Simulation summary

With r2SCAN+U, we obtain for LaCrO3 (space group Pnma) a largest spin moment within a sphere of 2.37 μB, a mean spin splitting in the top 1 eV of filled states of 0.017 eV, a mean spin splitting in the bottom 1 eV of empty states of 0.008 eV and a best other order less best altermagnet of 9.0 meV per magnetic atom. In the lab, it shows an ordered moment of 2.8 μB (perovskite, for Cr). With r2SCAN+rVV10, we obtain for Cs$_3$OAt (space group P6$_3$/mmc) a distance to the next valence band of 0.00 eV. With HSE06 hybrid DFT, we obtain for La$_4$Te$_3$ (space group I$\bar{4}$3d) a calculated band gap with spin-orbit coupling of 0.00 eV. Calculations on C5H8N2O2 (space group Pnma) with r2SCAN+rVV10 shifted to the HSE06 gap yield an onset of direct absorption at 1 per μm of 3.82 eV, a calculated onset above band gap of 0.03 eV, an onset of direct absorption at 10 per μm of 3.84 eV, a direct absorption at 589 nm of 0.00 per μm and an efficiency of an ideal solar cell 0.5 μm thick by direct absorption of 0.2 %. Calculations on Ba$_3$LaLuS$_6$ (space group R$\bar{3}$c) with r2SCAN+rVV10 yield an energy above hull of 0.0 meV/atom, a cohesive energy of 5.59 eV/atom and a density of 4.97 g/cm³. Calculations on La$_2$Pt$_3$ZnAl$_4$ (space group P$\bar{4}$m2) with r2SCAN meta-GGA yield a permittivity at 633 nm (ε1) of -6.5 and a permittivity at 633 nm (ε2) of 14. Calculations on Cu$_2$ZnSnTe$_3$Se (space group Cm) with r2SCAN+rVV10 yield an interband ε2 (3 eV) of 6.3 and an interband ε2 (5 eV) of 9.2. Calculations on C$_{40}$H$_{26}$Br$_2$ (space group C2) with r2SCAN+rVV10 yield a mean electron effective mass of 5.30 m_e.